DFT results

Q: What does r²SCAN+rVV10 give for the reaction In-O + H2S → In-SH + H-O of one molecule with one In-O bond in amorphous In2O3 (at one 2.12 Å bond picked for a low transition state, with the attacked In bonded to 6 O, and the leaving O to 3 In at angles of 93° and 102° to the bond, before the molecule comes) (remark: a learned potential made the glass)?
A: The Bader charge on the attacked In atom is 1.92 e and the AIM charge on the departing oxygen atom is -1.25 e.